Calculations on a surface Al atom (bonded to 3 N; 1.9 Å below the adsorbate-free surface's top heavy atom) beside intact adsorbed InMe3 on AlN(0001), with three F for every four top Al atoms (coverage 1.00 per nm²) with PBEsol ΔSCF on r2SCAN+rVV10 geometries (remark: its lab check passed, but had no case like this; the slab has an unscreened polarization field; partly dissociated, with a bond stretched by over 18%; the slab's own field lowers the top's lines by roughly 0.55 eV against the substrate's; at best metastable, as a reacted form is lower; a bond of the surface opens) yield an Al 2p3/2 core-level shift with respect to the substrate line of 0.55 eV.
Calculations on a surface Al atom (bonded to 3 O, and to C of the adsorbate; 0.1 Å below the adsorbate-free surface's top heavy atom) beside intact adsorbed GaMe3 on bare amorphous Al2O3 (coverage 0.90 per nm²) with HSE06 ΔSCF on r2SCAN+rVV10 geometries (remark: its lab check passed, but had no case like this; one small patch, and a learned potential made the glass; partly dissociated, with a bond stretched by over 18%; at best metastable, as a reacted form is lower) yield an Al 2p3/2 core-level shift with respect to the substrate line of -0.75 eV.